Calculated properties

WV2MoSe8 (tungsten vanadium molybdenum selenide) (Cm, monoclinic) by r2SCAN+D3(BJ) -> calculated electronic band gap 0.00 eV
Cd2OSe(110) (Cmc21, orthorhombic), 7.2-Å-thick slab by HSEsol (remark: doubtful: the cells may differ in a second way, such as a distortion that only some of them made, so their differences needn't come from the stated change) -> calculated electronic band gap 2.11 eV
InCdRbIBr5 (P1, triclinic) by DFT-HSE06 -> calculated electronic band gap 3.54 eV
TiAg2Al intermetallic (P4/mmm, tetragonal), (110) surface, 6.3-Å-thick slab by DFT-PBEsol -> calculated electronic band gap 0.00 eV